Compound, Space group, System, Theory, Result
Y₆Ir₂O, P2₁/c, 193Ir Mössbauer spectrum, r2SCAN, quadrupole splitting (Ir) 3.75 mm/s; field gradient Vzz (Ir) 24.0 ×10²¹ V/m²; field gradient's asymmetry (Ir) 0.27
Ni2MnAl, I4/mmm, -, r2SCAN, bulk over shear modulus 2.14
IrSbTe, Pca2₁, -, r2SCAN, field gradient Vzz (Ir) -8.49 ×10²¹ V/m²; field gradient's asymmetry (Ir) 0.11; quadrupole coupling size (Ir) 168 MHz; highest NQR line (Ir) 84.0 MHz
Ti₂AuAl₃, P6₃/mmc, -, r2SCAN, quadrupole coupling size (Au) 49.7 MHz; highest NQR line (Au) 24.8 MHz